Simulation summary

optB88-vdW//r²SCAN+rVV10 predicts that H2O adsorbed on a full inhibitor layer of acetic acid (bound by AcOH + OH* → C2H3O2* + H2O; 3.4 per nm²) on a-SiO2 with a surface OH coverage of 4.1 per nm² (1.45 nm² cell) (remark: r2SCAN+rVV10 missed its lab check on layers' densities and losses; one patch of a glass that a learned potential made; the slab has a lower form) has an adsorption energy for molecular (undissociated) adsorption, negative if favorable of -0.61 eV.
rev-vdW-DF2//r²SCAN+rVV10 predicts that bis(ethylcyclopentadienyl)ruthenium adsorbed on a full inhibitor layer of butylphosphonic acid (bound by BuPO3H2 → PC4H10O3* + ½ H2; 5.6 per nm²), less one molecule per cell, on bare (100) face of TiN (1.78 nm² cell) (remark: not checked against measurements) has an adsorption energy for molecular (undissociated) adsorption, negative if favorable of -0.54 eV.